Computed values

- KNiCrF6 [P42/mmc]: GGA-PBE mass density 3.50 g/cm³, cohesive energy 4.23 eV atom⁻¹
- K6TiTe4 (potassium titanium telluride) [P6_3mc]: r²SCAN mass density 2.95 g/cm³, energy relative to competing phases 22 meV/atom, cohesive energy 2.86 eV atom⁻¹
- MnO (manganese oxide) [P6_3/m]: r²SCAN+U mass density 3.68 g/cm³, energy relative to competing phases 101 meV/atom; vs lab value: MnO (cubic, Fm-3m): density = 5.37 g/cm³ (298 K)
- Na3Ni2(SO4)2F3 [Fmm2]: r²SCAN mass density 3.34 g/cm³, energy relative to competing phases 12 meV/atom, cohesive energy 4.38 eV atom⁻¹